anatase TiO₂ co-doped with 1 W on Ti and 2 N on O sites per 8 formula units, energetically most favorable arrangement found, no external stress, Cm space group, axes of the anatase parent cell with a ≤ b by r²SCAN+rVV10 (remark: this method missed its lab check) => soft-mode frequency along a 262 cm-1, soft-mode frequency along b 167 cm-1, soft-mode frequency along c 304 cm-1, soft-mode share of the ionic permittivity along a 0.63, soft-mode share of the ionic permittivity along b 0.11, soft-mode share of the ionic permittivity along c 0.35
Hf-doped rutile TiO₂ (1 Hf replacing Ti in 8 formula units), (001) thin film at an equibiaxial strain of 0%, C2/m phase, axes of the rutile prototype with a ≤ b by DFT-LDA (remark: the same calculation in r2SCAN+rVV10 missed its lab check; r2SCAN+rVV10 missed a lab check of how strain shifts anatase's soft mode; undoped rutile TiO2 comes out much too soft) => soft-mode frequency along a 50 cm-1, soft-mode frequency along b 50 cm-1, soft-mode frequency along c 84 cm-1, soft-mode share of the ionic permittivity along a 0.33, soft-mode share of the ionic permittivity along b 0.33, soft-mode share of the ionic permittivity along c 0.46
perovskite SrTiO₃:Ba (4 Ba_Sr per 8 f.u.), one SQS supercell, zero stress, Cc symmetry, a_pc ≤ b_pc ≤ c_pc by r²SCAN+rVV10 (remark: this method missed its lab check; the cell is polar, so this may be a frozen ferroelectric's response; omits the quantum motion that keeps real SrTiO3 non-polar) => soft-mode frequency along a 137 cm-1, soft-mode frequency along b 137 cm-1, soft-mode frequency along c 145 cm-1, soft-mode share of the ionic permittivity along a 0.37, soft-mode share of the ionic permittivity along b 0.37, soft-mode share of the ionic permittivity along c 0.37
rutile TiO₂/GeO₂ (100) superlattice, 1 and 1 cation planes in turn, stress-free, space group Cmmm, the ideal rutile cell's axes by DFT (PBEsol) (remark: the same calculation in r2SCAN+rVV10 missed its lab check; undoped rutile TiO2 comes out much too soft) => soft-mode frequency along a 234 cm-1, soft-mode frequency along b 234 cm-1, soft-mode frequency along c 96 cm-1, soft-mode share of the ionic permittivity along a 0.53, soft-mode share of the ionic permittivity along b 0.53, soft-mode share of the ionic permittivity along c 0.86
CaZrO₃ perovskite, coherent (110) layer, biaxial misfit strain u_m = -2%, Pnma phase, pseudo-cubic axes ordered a ≤ b by DFT-LDA (remark: the same calculation in r2SCAN+rVV10 missed its lab check; r2SCAN+rVV10 missed a lab check of how strain shifts anatase's soft mode) => soft-mode frequency along a 195 cm-1, soft-mode frequency along b 195 cm-1, soft-mode frequency along c 104 cm-1, soft-mode share of the ionic permittivity along a 0.17, soft-mode share of the ionic permittivity along b 0.17, soft-mode share of the ionic permittivity along c 0.44
Ce-doped rutile TiO₂ (2 Ce replacing Ti in 8 formula units), single quasi-random cell, stress σ = 0, SG P1, a ≤ b (ideal rutile axes) by DFT-LDA (remark: the same calculation in r2SCAN+rVV10 missed its lab check; the rutile cell is partly reconstructed; the cell is polar, so this may be a frozen ferroelectric's response; undoped rutile TiO2 comes out much too soft) => soft-mode frequency along a 140 cm-1, soft-mode frequency along b 140 cm-1, soft-mode frequency along c 277 cm-1, soft-mode share of the ionic permittivity along a 0.17, soft-mode share of the ionic permittivity along b 0.17, soft-mode share of the ionic permittivity along c 0.18
anatase TiO₂ co-doped with 2 Sc on Ti and 2 Cl on O sites per 8 formula units, most stable arrangement identified, P1 cell fully relaxed at 0 GPa, ideal anatase axis convention with a ≤ b by r²SCAN+rVV10 (remark: this method missed its lab check) => soft-mode frequency along a 66 cm-1, soft-mode frequency along b 147 cm-1, soft-mode frequency along c 318 cm-1, soft-mode share of the ionic permittivity along a 0.13, soft-mode share of the ionic permittivity along b 0.27, soft-mode share of the ionic permittivity along c 0.21
SrSnO₃ perovskite, coherent (110) layer, biaxial misfit strain u_m = 0%, Pnma phase, pseudo-cubic axes ordered a ≤ b by r²SCAN+rVV10 (remark: this method missed its lab check; functionals give different space groups; r2SCAN+rVV10 missed a lab check of how strain shifts anatase's soft mode) => soft-mode frequency along a 149 cm-1, soft-mode frequency along b 151 cm-1, soft-mode frequency along c 151 cm-1, soft-mode share of the ionic permittivity along a 0.30, soft-mode share of the ionic permittivity along b 0.15, soft-mode share of the ionic permittivity along c 0.16
superlattice of alternating (001) layers of rock-salt MgO and BeO, 4 and 2 cation planes in turn, stress-free, space group Pmn21, pseudocubic axes a ≤ b by r²SCAN+rVV10 (remark: this method missed its lab check; the rock-salt cell is probably only metastable) => soft-mode frequency along a 380 cm-1, soft-mode frequency along b 380 cm-1, soft-mode frequency along c 266 cm-1, soft-mode share of the ionic permittivity along a 0.25, soft-mode share of the ionic permittivity along b 0.25, soft-mode share of the ionic permittivity along c 0.18
rutile-type TiO₂, (110) film at -2% biaxial strain, space group Imma, the ideal rutile cell's axes a ≤ b by DFT-LDA (remark: the same calculation in r2SCAN+rVV10 missed its lab check; r2SCAN+rVV10 missed a lab check of how strain shifts anatase's soft mode; undoped rutile TiO2 comes out much too soft) => soft-mode frequency along a 109 cm-1, soft-mode frequency along b 109 cm-1, soft-mode frequency along c 107 cm-1, soft-mode share of the ionic permittivity along a 0.19, soft-mode share of the ionic permittivity along b 0.19, soft-mode share of the ionic permittivity along c 0.41
perovskite BaTiO₃:Zr (7 Zr_Ti per 8 f.u.), stress-free P1 structure, one SQS configuration, axes of the pseudocubic cell with a ≤ b ≤ c by DFT (PBEsol) (remark: the same calculation in r2SCAN+rVV10 missed its lab check; functionals disagree on whether it's polar; the cell is polar, so this may be a frozen ferroelectric's response) => soft-mode frequency along a 62 cm-1, soft-mode frequency along b 62 cm-1, soft-mode frequency along c 62 cm-1, soft-mode share of the ionic permittivity along a 0.63, soft-mode share of the ionic permittivity along b 0.14, soft-mode share of the ionic permittivity along c 0.19
rutile TiO2 with 2 Y for Ti and 1 Mo for Ti in 8 formula units, lowest arrangement found, stress-free, space group Imm2, the ideal rutile cell's axes a ≤ b by DFT-LDA (remark: the same calculation in r2SCAN+rVV10 missed its lab check; the cell is polar, so this may be a frozen ferroelectric's response; undoped rutile TiO2 comes out much too soft) => soft-mode frequency along a 168 cm-1, soft-mode frequency along b 168 cm-1, soft-mode frequency along c 58 cm-1, soft-mode share of the ionic permittivity along a 0.33, soft-mode share of the ionic permittivity along b 0.33, soft-mode share of the ionic permittivity along c 0.35
perovskite SrTiO₃:Ba (3 Ba_Sr per 4 f.u.), lowest arrangement found, (110) film at -2% biaxial strain, space group Pmm2, pseudocubic axes a ≤ b by DFT-LDA (remark: the same calculation in r2SCAN+rVV10 missed its lab check; for one orientation of the dopants; the cell is polar, so this may be a frozen ferroelectric's response; r2SCAN+rVV10 missed a lab check of how strain shifts anatase's soft mode; omits the quantum motion that keeps real SrTiO3 non-polar) => soft-mode frequency along a 164 cm-1, soft-mode frequency along b 164 cm-1, soft-mode frequency along c 141 cm-1, soft-mode share of the ionic permittivity along a 0.18, soft-mode share of the ionic permittivity along b 0.18, soft-mode share of the ionic permittivity along c 0.19
layered Ruddlesden-Popper perovskite Sr₃Ti₂O₇, I4/mmm phase under +1% (001) epitaxial strain, Ruddlesden-Popper aristotype axes chosen so that a ≤ b by r²SCAN+rVV10 (remark: this method missed its lab check; functionals disagree on whether it's polar; r2SCAN+rVV10 missed a lab check of how strain shifts anatase's soft mode) => soft-mode frequency along a 42 cm-1, soft-mode frequency along b 42 cm-1, soft-mode frequency along c 199 cm-1, soft-mode share of the ionic permittivity along a 0.53, soft-mode share of the ionic permittivity along b 0.53, soft-mode share of the ionic permittivity along c 0.29
rutile TiO2 with 1 Ca for Ti and 1 O vacancy in 8 formula units, lowest arrangement found, stress-free, space group Cm, the ideal rutile cell's axes a ≤ b by DFT-LDA (remark: the same calculation in r2SCAN+rVV10 missed its lab check; undoped rutile TiO2 comes out much too soft) => soft-mode frequency along a 257 cm-1, soft-mode frequency along b 257 cm-1, soft-mode frequency along c 247 cm-1, soft-mode share of the ionic permittivity along a 0.15, soft-mode share of the ionic permittivity along b 0.15, soft-mode share of the ionic permittivity along c 0.16
rutile TiO2 with 1 Al for Ti and 1 interstitial H in 8 formula units, lowest arrangement found, (110) film at +2% biaxial strain, space group P1, the ideal rutile cell's axes a ≤ b by DFT (PBEsol) (remark: the same calculation in r2SCAN+rVV10 missed its lab check; the cell is polar, so this may be a frozen ferroelectric's response; r2SCAN+rVV10 missed a lab check of how strain shifts anatase's soft mode; undoped rutile TiO2 comes out much too soft) => soft-mode frequency along a 77 cm-1, soft-mode frequency along b 65 cm-1, soft-mode frequency along c 65 cm-1, soft-mode share of the ionic permittivity along a 0.41, soft-mode share of the ionic permittivity along b 0.38, soft-mode share of the ionic permittivity along c 0.11